Simulation summary

The reaction O-[C4H13NSi]* + MoO2Cl2 → O-MoOCl2(O[C4H13NSi])* at a full inhibitor layer of bis(dimethylamino)dimethylsilane (bound by SiMe2(NMe2)2 + 2 H* → SiC4H13N* + C2H7N; 2.0 per nm²), less one molecule per cell, on amorphous WO$_{3}$ slab with a surface OH density of 4.1 per nm², modeling the native oxide on tungsten (A = 1.46 nm² per cell) was studied in ωB97M-V//r²SCAN+rVV10 (remark: not checked against measurements; one patch of a glass that a learned potential made), where its TS energy relative to separated reactants equals 0.60 eV, its E$_{a}$ from the adsorbed state equals 1.81 eV and its energy of the adsorbed products relative to the separated reactants equals -0.10 eV.
Within rev-vdW-DF2//r²SCAN+rVV10, the reaction [CH3S]* + Mo(CO)6 → [CH3S]Mo(CO)5* + CO at a full inhibitor layer of methanethiol (bound by MeSH → CH3S* + ½ H2; 7.8 per nm²), less one molecule per cell, on bare Mo(110) (1.54 nm² cell) (remark: not checked against measurements; the top may be a constrained point on the way into the layer) is found to have a TS energy relative to separated reactants of 0.80 eV.
The reaction Ga-O + H2O → Ga-OH + H-O of one molecule with one Ga-O bond in amorphous phase of Ga$_{2}$O$_{3}$ (one scissile bond of 1.89 Å selected for a low-lying transition state, with 5 O around the target Ga and 3 Ga around the leaving O, whose other bonds are at 103° and 118° to it) was studied in r²SCAN+rVV10 (remark: barely checked against measurements; a learned potential made the glass; probably about 0.2 eV too low, to judge by coupled cluster on molecules; the search is unsure in glasses with a metal), where its TS energy (relative to the isolated molecule and bare glass) equals -0.65 eV.
Within r²SCAN on r²SCAN+rVV10 geometries, the reaction Si-O + HCl → Si-Cl + H-O of one molecule with one Si-O bond in organosilicate glass (SiCOH) with two methyl groups to three Si (modelled as Si27C18O45H54) (at one 1.63 Å bond picked for a low transition state, with the attacked Si bonded to 3 O and 1 C, and the leaving O to 2 Si at an angle of 140° to the bond) (remark: barely checked against measurements; the glass is a bond-switching model; probably about 0.2 eV too low, to judge by coupled cluster on molecules) is found to have a TS energy (relative to the isolated molecule and bare glass) of 1.04 eV and an energy barrier relative to the most stable pre-reaction complex at the bond of 1.21 eV.
Within HSE06-D3(BJ)//r²SCAN+rVV10, the reaction Hf(NMe2)4 → Hf(NMe2)3* + NMe2* (Hf(NMe2)4 = tetrakis(dimethylamido)hafnium) at a full inhibitor layer of acetylacetone (enol) (bound by Hacac + OH* → C5H7O2* + H2O; 2.8 per nm²) on Cu2O(100) with 5.6 bridging OH per nm² (a model of copper's native oxide) (1.43 nm² cell) (remark: not checked against measurements; a higher saddle may lie on the way; an unconfirmed saddle) is found to have a TS energy relative to separated reactants of 2.94 eV and an E$_{a}$ from the adsorbed state of 3.59 eV.
Within PBE0-D3(BJ) on r²SCAN+rVV10 geometries, the reaction Si-H + NH3 → Si-NH2 + H2 of one molecule with one Si-H bond in amorphous hydrogenated silicon nitride (SiN:H) with 20 atomic percent hydrogen (simulation cell Si$_{44}$N$_{62}$H$_{26}$) (at one typical bond of length 1.48 Å, where the Si under attack is bound to H at 1.48 Å and three N at 1.71, 1.75 and 1.75 Å, and the departing H to 1 Si) (remark: barely checked against measurements; the glass is a bond-switching model; probably about 0.2 eV too low, to judge by coupled cluster on molecules; the highest of 2 saddles) is found to have a TS energy (relative to the isolated molecule and bare glass) of 1.77 eV and an energy barrier relative to the most stable pre-reaction complex at the bond of 1.96 eV.
Within rev-vdW-DF2 on r²SCAN+rVV10 geometries, the reaction Ga-O + H2 → Ga-H + H-O of one molecule with one Ga-O bond in amorphous phase of InGaZnO$_{4}$ (at one 1.84 Å bond selected for low product energy, attacked Ga coordinated by 4 O, leaving O by 2 Ga and 1 Zn, its other bonds at 89° and 96° to the breaking bond) (remark: barely checked against measurements; a learned potential made the glass; probably about 0.2 eV too low, to judge by coupled cluster on molecules; the search is unsure in glasses with a metal; reducing the cations instead may be far more favourable; leaves out any barrier to the bond's final parting) is found to have a TS energy (relative to the isolated molecule and bare glass) of 1.59 eV and an energy barrier relative to the most stable pre-reaction complex at the bond of 0.55 eV.
The reaction Si-C + HF → Si-F + H-C of one molecule with one Si-C bond in a-SiOCN (11 at.% H, Si$_{40}$O$_{40}$N$_{18}$C$_{10}$H$_{14}$ supercell) (mean of representative bonds, n = 3) was studied in rev-vdW-DF2 on r²SCAN+rVV10 geometries (remark: barely checked against measurements; the glass is a bond-switching model; probably about 0.2 eV too low, to judge by coupled cluster on molecules), where its TS energy (relative to the isolated molecule and bare glass) equals 1.48 eV and its energy barrier relative to the most stable pre-reaction complex at the bond equals 1.41 eV.
Within rev-vdW-DF2 on r²SCAN+rVV10 geometries, the reaction Si-O + H2O → Si-OH + H-O of one molecule with one Si-O bond in amorphous SiOₓ with x = 1.5 (modelled as Si44O66) (at one 1.64 Å bond picked for a low transition state, with the attacked Si bonded to 3 O and 1 Si, and the leaving O to 2 Si at an angle of 141° to the bond) (remark: barely checked against measurements; the glass is a bond-switching model; probably about 0.2 eV too low, to judge by coupled cluster on molecules) is found to have a TS energy (relative to the isolated molecule and bare glass) of 0.39 eV and an energy barrier relative to the most stable pre-reaction complex at the bond of 0.75 eV.
Within rev-vdW-DF2 on r²SCAN+rVV10 geometries, the reaction Si-O + H2O → Si-OH + H-O of one molecule with one Si-O bond in amorphous phase of Y$_{2}$Si$_{2}$O$_{7}$ (for cleavage of an individual 1.57 Å Si–O bond chosen for a low-lying transition state, target Si bearing 4 O, departing O shared by 1 Si and 1 Y, bridging angle 139°) (remark: barely checked against measurements; a learned potential made the glass; other bonds change too; probably about 0.2 eV too low, to judge by coupled cluster on molecules; the search is unsure in glasses with a metal; the highest of 2 saddles; the attacked bond doesn't fully break; includes a lasting rearrangement of the glass; a higher saddle may lie on the way) is found to have a TS energy (relative to the isolated molecule and bare glass) of 0.06 eV.
Within r²SCAN+rVV10, the reaction [C5H8N]* + Ru(EtCp)2 → EtCp* + [C5H8N]Ru(EtCp)* (Ru(EtCp)2 = bis(ethylcyclopentadienyl)ruthenium) at a full inhibitor layer of pentanenitrile (bound by BuCN → C5H8N* + ½ H2; 2.5 per nm²) on bare Ru(0001) surface (A = 1.57 nm² per cell) (remark: not checked against measurements; from a constrained structure, not a true saddle) is found to have a TS energy relative to separated reactants of 3.50 eV and an E$_{a}$ from the adsorbed state of 4.45 eV.
Within HSE06-D3(BJ)//r²SCAN+rVV10, the reaction O-H* + Ru(tmm)(CO)3 → O-Ru(CO)3(tmm·H)* (Ru(tmm)(CO)3 = tricarbonyl(trimethylenemethane)ruthenium) at a full inhibitor layer of acetylacetone (enol) (bound by Hacac + OH* → C5H7O2* + H2O; 3.0 per nm²) on hydroxylated monoclinic ZrO$_{2}$(-111) with 4.5 bridging OH nm⁻² (A = 1.33 nm² per cell) (remark: not checked against measurements; from a constrained structure, not a true saddle) is found to have a TS energy relative to separated reactants of 3.16 eV, an E$_{a}$ from the adsorbed state of 3.66 eV and a ΔE$_{TS}$ = E$_{TS}$(with inhibitor) − E$_{TS}$(without inhibitor), best site on each surface of 2.97 eV.
The reaction Si-OH + H2 → Si-H + H2O of one molecule with one Si-OH bond in amorphous SiO$_{2}$ with one OH group per six Si atoms (Si$_{36}$O$_{75}$H$_{6}$ model) (attack at Si with 4 O nearest neighbors, breaking a typical 1.61 Å bond to O, which has 1 H and 1 Si as neighbors and a bond angle of 127°) was studied in r²SCAN on r²SCAN+rVV10 geometries (remark: barely checked against measurements; the glass is a bond-switching model; probably about 0.2 eV too low, to judge by coupled cluster on molecules), where its TS energy (relative to the isolated molecule and bare glass) equals 2.50 eV and its energy barrier relative to the most stable pre-reaction complex at the bond equals 2.53 eV.
Within r²SCAN+rVV10, the reaction [C6H6N]* + Mo(cht)(CO)3 → [C6H6N]Mo(cht)(CO)2* + CO (Mo(cht)(CO)3 = tricarbonyl(cycloheptatriene)molybdenum) at a full inhibitor layer of aniline (bound by aniline + OH* → C6H6N* + H2O; 4.5 per nm²) on a-Al$_{2}$O$_{3}$ slab with 7.2 surface OH per nm² (A = 1.11 nm² per cell) (remark: not checked against measurements; from a constrained structure, not a true saddle; one patch of a glass that a learned potential made; the slab has a lower form) is found to have a TS energy relative to separated reactants of 5.20 eV and an E$_{a}$ from the adsorbed state of 5.79 eV.
Within optB88-vdW//r²SCAN+rVV10, the reaction [S]* + Mo(NMe2)4 → NMe2* + [S]Mo(NMe2)3* (Mo(NMe2)4 = tetrakis(dimethylamido)molybdenum) at a full inhibitor layer of butanethiol (bound by BuSH → C4H9* + S* + ½ H2; 2.7 per nm²), less one molecule per cell, on bare W(110) surface (A = 1.48 nm² per cell) (remark: not checked against measurements; from a constrained structure, not a true saddle; the top may be a constrained point on the way into the layer) is found to have a TS energy relative to separated reactants of -0.27 eV.
The reaction O-H* + GeCl4 → O-GeCl3* + HCl on a-SiO$_{2}$ slab with 4.1 surface OH per nm² (A = 1.45 nm² per cell) was studied in r²SCAN+rVV10 (remark: this method missed its lab check on barriers; a higher saddle may lie on the way; one patch of a glass that a learned potential made; the slab has a lower form), where its TS energy relative to separated reactants equals 0.38 eV.
The reaction N-H* + HfCl4 → N-HfCl3* + HCl at a full inhibitor layer of pivalic acid (bound by tBuCOOH + NH2* → C5H9O2* + NH3; 3.4 per nm²) on NH$_{2}$/NH-terminated amorphous Si$_{3}$N$_{4}$ (4.3 NH$_{2}$/nm², 4.3 NH/nm²) (A = 1.16 nm² per cell) was studied in HSE06-D3(BJ)//r²SCAN+rVV10 (remark: not checked against measurements; from a constrained structure, not a true saddle; its edge-sharing tetrahedra may be unusually reactive; one patch of a glass that a learned potential made; the slab has a lower form), where its TS energy relative to separated reactants equals 3.07 eV, its E$_{a}$ from the adsorbed state equals 3.52 eV and its ΔE$_{TS}$ = E$_{TS}$(with inhibitor) − E$_{TS}$(without inhibitor), best site on each surface equals 4.57 eV.
Within r²SCAN+rVV10, the reaction O-H* + MoOF4 → O-MoOF3* + HF on TiN(111) + 1 ML O (next-layer N sites) + 1/3 ML H (on O) (A = 0.93 nm² per cell) (remark: this method missed its lab check on barriers) is found to have a TS energy relative to separated reactants of -1.35 eV.
Within PBE0-D3(BJ) on r²SCAN+rVV10 geometries, the reaction Ge-S + HF → Ge-F + H-S of one molecule with one Ge-S bond in amorphous phase of GeS$_{2}$ (one typical bond, r = 2.23 Å, θ(Ge–S–Ge) = 109°, nearest neighbors of attacked Ge: 4 S, of leaving S: 2 Ge) (remark: barely checked against measurements; a learned potential made the glass; probably about 0.2 eV too low, to judge by coupled cluster on molecules) is found to have a TS energy (relative to the isolated molecule and bare glass) of 1.15 eV and an energy barrier relative to the most stable pre-reaction complex at the bond of 1.09 eV.
The reaction Si-O + HBr → Si-Br + H-O of one molecule with one Si-O bond in phosphorus-doped oxide (PSG) with 1 P per 8 Si (Si$_{32}$P$_{4}$O$_{74}$ cell) (single 1.63 Å bond picked for low TS energy, attacked Si 4-fold coordinated by O, leaving O 2-fold coordinated by Si, bond angle at that O 127°) was studied in r²SCAN on r²SCAN+rVV10 geometries (remark: barely checked against measurements; the glass is a bond-switching model; probably about 0.2 eV too low, to judge by coupled cluster on molecules), where its TS energy (relative to the isolated molecule and bare glass) equals 0.87 eV and its energy barrier relative to the most stable pre-reaction complex at the bond equals 0.88 eV.
Within r²SCAN+rVV10, the reaction Si-C + CH3OH → Si-OCH3 + H-C of one molecule with one Si-C bond in hydrogenated amorphous silicon carbon nitride (SiCN:H) with 39 at.% H (model composition Si$_{36}$N$_{22}$C$_{28}$H$_{54}$) (minimum over the sampled bonds of this type) (remark: barely checked against measurements; the glass is a bond-switching model; probably about 0.2 eV too low, to judge by coupled cluster on molecules) is found to have a TS energy (relative to the isolated molecule and bare glass) of 0.34 eV.
Within PBE0-D3(BJ) on r²SCAN+rVV10 geometries, the reaction Si-F + HCl → Si-Cl + HF of one molecule with one Si-F bond in FSG (SiOF) with 7 at.% F (modeled as Si$_{36}$F$_{8}$O$_{68}$) (minimum over the sampled bonds of this type) (remark: barely checked against measurements; the glass is a bond-switching model; probably about 0.2 eV too low, to judge by coupled cluster on molecules) is found to have a TS energy (relative to the isolated molecule and bare glass) of 1.51 eV.
The reaction [C2H3O2]* + AlMe3 → Me* + [C2H3O2]AlMe2* (AlMe3 = trimethylaluminium) at a full inhibitor layer of acetic acid (bound by AcOH → C2H3O2* + ½ H2; 6.7 per nm²) on bare Cu(111) surface (A = 1.48 nm² per cell) was studied in optB88-vdW//r²SCAN+rVV10 (remark: not checked against measurements; the top may be a constrained point on the way into the layer), where its TS energy relative to separated reactants equals -0.04 eV.
Within HSE06-D3(BJ)//r²SCAN+rVV10, the reaction O-H* + HfCl4 → O-HfCl3* + HCl at a full inhibitor layer of benzenethiol (bound by PhSH + OH* → C6H5S* + H2O; 4.2 per nm²) on a-HfO$_{2}$ slab with 6.7 surface OH per nm² (A = 1.19 nm² per cell) (remark: not checked against measurements; from a constrained structure, not a true saddle; one patch of a glass that a learned potential made; other bonds change too) is found to have a TS energy relative to separated reactants of 1.18 eV, an E$_{a}$ from the adsorbed state of 1.95 eV and a ΔE$_{TS}$ = E$_{TS}$(with inhibitor) − E$_{TS}$(without inhibitor), best site on each surface of 2.95 eV.
Within r²SCAN+rVV10, the reaction Si-O + HF → Si-F + H-O of one molecule with one Si-O bond in amorphous silicon oxycarbide with 9% C and no H (modelled as Si42C10O64) (at one 1.67 Å bond picked for a low transition state, with the attacked Si bonded to 4 O, and the leaving O to 2 Si at an angle of 133° to the bond) (remark: barely checked against measurements; the glass is a bond-switching model; probably about 0.2 eV too low, to judge by coupled cluster on molecules) is found to have a TS energy (relative to the isolated molecule and bare glass) of 0.06 eV and an energy barrier relative to the most stable pre-reaction complex at the bond of 0.61 eV.
The reaction Si-N + H2O → Si-OH + H-N of one molecule with one Si-N bond in a-SiBCN (8 at.% H, Si$_{28}$B$_{24}$N$_{54}$C$_{8}$H$_{10}$ supercell) (mean of representative bonds, n = 3) was studied in rev-vdW-DF2 on r²SCAN+rVV10 geometries (remark: barely checked against measurements; the glass is a bond-switching model; this glass's gap and easiest reactions may be those of defects; probably about 0.2 eV too low, to judge by coupled cluster on molecules; many such bonds gave no path; at some sites the attacked bond doesn't fully break), where its TS energy (relative to the isolated molecule and bare glass) equals 1.89 eV.
Within PBE0-D3(BJ) on r²SCAN+rVV10 geometries, the reaction Si-H + H2O → Si-OH + H2 of one molecule with one Si-H bond in a-Si:H with C_H = 10 at.% (simulation cell: H$_{12}$Si$_{108}$) (at one 1.5 Å bond picked for a low transition state, with the attacked Si bonded to H at 1.50, Si at 2.32, Si at 2.37 and Si at 2.38 Å, and the leaving H to 1 Si) (remark: barely checked against measurements; a learned potential made the glass; other bonds change too; some cells of the glass have a lower form; probably about 0.2 eV too low, to judge by coupled cluster on molecules) is found to have a TS energy (relative to the isolated molecule and bare glass) of 1.48 eV.
Within rev-vdW-DF2//r²SCAN+rVV10, the reaction Ru(tmm)(CO)3 → Ru(tmm)(CO)2* + CO* (Ru(tmm)(CO)3 = tricarbonyl(trimethylenemethane)ruthenium) at a full inhibitor layer of 3-hexyne (bound by hexyne → C6H9* + ½ H2; 3.4 per nm²) on bare Co(0001) surface (A = 1.47 nm² per cell) (remark: not checked against measurements; the top may be a constrained point on the way into the layer) is found to have a TS energy relative to separated reactants of 2.17 eV and a ΔE$_{TS}$ = E$_{TS}$(with inhibitor) − E$_{TS}$(without inhibitor), best site on each surface of 4.57 eV.
Within r²SCAN+rVV10, the reaction O-H* + HfCl4 → O-HfCl3* + HCl at a full inhibitor layer of acetylacetone (enol) (bound by Hacac + OH* → C5H7O2* + H2O; 3.1 per nm²), less one molecule per cell, on a-Ta$_{2}$O$_{5}$ slab with 4.7 surface OH per nm² (A = 1.27 nm² per cell) (remark: not checked against measurements; from a constrained structure, not a true saddle; one patch of a glass that a learned potential made; the slab has a lower form) is found to have a TS energy relative to separated reactants of -1.72 eV, an E$_{a}$ from the adsorbed state of 0.86 eV and a ΔE$_{TS}$ = E$_{TS}$(with inhibitor) − E$_{TS}$(without inhibitor), best site on each surface of -0.34 eV.
The reaction Si-Si + HF → Si-F + H-Si of one molecule with one Si-Si bond in amorphous SiO_x (x = 1.75) in a supercell of composition Si$_{40}$O$_{70}$ (breaking one 2.37 Å bond picked to give a low-energy transition state, where the target Si bonds to 3 O and 1 Si and the outgoing Si to 3 O and 1 Si, making angles of 107°, 110° and 112° with the bond being broken) was studied in r²SCAN+rVV10 (remark: barely checked against measurements; the glass is a bond-switching model; other bonds change too; probably about 0.2 eV too low, to judge by coupled cluster on molecules; the highest of 2 saddles; a higher saddle may lie on the way), where its TS energy (relative to the isolated molecule and bare glass) equals 0.98 eV and its energy barrier relative to the most stable pre-reaction complex at the bond equals 1.51 eV.
The reaction Si-O + H2 → Si-H + H-O of one molecule with one Si-O bond in amorphous phase of Si$_{2}$N$_{2}$O (attack on Si bonded to 1 O and 3 N, cleaving one 1.64 Å bond to O that bridges 2 Si at 115°, site chosen for low TS energy) was studied in r²SCAN on r²SCAN+rVV10 geometries (remark: barely checked against measurements; a learned potential made the glass; probably about 0.2 eV too low, to judge by coupled cluster on molecules; the attacked bond doesn't fully break), where its TS energy (relative to the isolated molecule and bare glass) equals 1.79 eV and its energy barrier relative to the most stable pre-reaction complex at the bond equals 1.67 eV.
Within r²SCAN+rVV10, the reaction [C2H3O2]* + Ru(tmm)(CO)3 → [C2H3O2]Ru(tmm)(CO)2* + CO (Ru(tmm)(CO)3 = tricarbonyl(trimethylenemethane)ruthenium) at a full inhibitor layer of acetic acid (bound by AcOH + OH* → C2H3O2* + H2O; 4.1 per nm²) on amorphous TiO2 with 4.1 OH per nm² (1.46 nm² cell) (remark: not checked against measurements; an unconfirmed saddle; one patch of a glass that a learned potential made) is found to have a TS energy relative to separated reactants of 1.18 eV and an E$_{a}$ from the adsorbed state of 1.97 eV.